First-principles data

According to PET-MAD-S 1.6 (machine-learned potential), BaTaO3 in Pm-3m has a polycrystalline longitudinal elastic wave velocity vl of 5.895 km/s, an isotropic aggregate VS of 3.346 km/s and an elastic Debye temperature θD of 463.5 K.
At the PET-OMat-S+D3(BJ) (machine-learned potential) level, TiMnRhGe in F-43m shows a polycrystalline longitudinal elastic wave velocity vl of 6.445 km/s, an isotropic aggregate VS of 3.603 km/s and an elastic Debye temperature θD of 508.7 K.
According to DFT-PBEsol, Ba2CdSeO6 in Fm-3m has a polycrystalline longitudinal elastic wave velocity vl of 5.570 km/s, an isotropic aggregate VS of 3.060 km/s and an elastic Debye temperature θD of 426.0 K.
According to PET-OMat-S (machine-learned potential), Na9AsTe3 in Pm-3m has a polycrystalline longitudinal elastic wave velocity vl of 3.490 km/s, an isotropic aggregate VS of 2.007 km/s and an elastic Debye temperature θD of 213.8 K.